Calculated properties

The (010) face of magnesium germanium nitride (space group P21/c) (9.8 Å thick film) was studied in DFT (LDA), where its ionization potential (IP) equals 5.73 eV.

Within DFT (r2SCAN), In4NP2As (space group Pmm2) is found to have a DOS within ~0.4 eV of EF of 0.031 states/eV per atom.

Within MS1, the (010) face of Ni2TiHf (space group P21/m) (7.9 Å thick film) (remark: doubtful: it includes the strain energy of another functional's geometry) is found to have an E_surf of 2.27 J/m².

YLu3Sc4In4O2 (space group Amm2) was studied in DFT (PBEsol) (remark: doubtful: it relaxed to a cell whose proportions differ from the given one's by over 8%), where its DOS within ~0.4 eV of EF equals 0.537 states/eV per atom and its mixing energy relative to Y2Sc2In2O and Lu2Sc2In2O in the I4/mmm structure equals 1.065 meV atom⁻¹.

A neutral C vacancy in W2Cr2CN3 (space group P-6m2) (32-atom cell) was studied in DFT (r2SCAN), where its DOS within ~0.4 eV of EF equals 0.508 states/eV per atom.

Within GAM, an In_Zn center in ZnSc4MgO8 (space group R3m) (1 in every 4 substituted) is found to have a total magnetic moment per cell of 0.998 Bohr magnetons and a largest atomic spin magnetic moment of 0.325 Bohr magnetons.

Ga4Fe6Si3Ge5 (space group Amm2) was studied in DFT (r2SCAN), where its density equals 7.500 g/cc, its mean nearest-neighbour (NN) spacing equals 2.396 Å, its lattice constant a equals 10.28 Å, its unit-cell parameter b equals 3.658 Å, its c equals 12.50 Å and its avg. distance from Si to its 7 NNs equals 2.438 Å.

The (100) face of CuAu3 (space group I4/mmm) (5.9 Å thick film) was studied in hybrid DFT (HSE06), where its work function equals 4.81 eV.

A neutral Sc vacancy (site 5 of 5) in Sc12GaAl3 (space group P4/mmm) (32-atom cell, from the pure elements) was studied in r²SCAN+SOC, where its formation energy equals 1.54 eV.

Within r²SCAN+D4, the (110) face of ZnAg4Ca5 (space group P4/mmm) (10.3 Å thick film) is found to have a work function of 2.88 eV.

Within SevenNet-l3i5 (machine-learned potential), FeCo3Ge (space group Cmcm) is found to have a Voigt–Reuss–Hill shear modulus of 50.34 GPa, a Young's modulus E in the Hill approximation of 140.2 GPa, a Poisson's ratio (Voigt–Reuss–Hill average) of 0.393, an aggregate compressional wave velocity VP of 5.681 km s⁻¹, an aggregate shear-wave velocity VS of 2.390 km s⁻¹ and an elastic-constant Debye temperature TD of 356.5 K.

The (10-10) surface of CuPd6AuSn4 (space group P-3m1) (11.7 Å film) was studied in hybrid DFT (HSE06), where its work function equals 4.62 eV.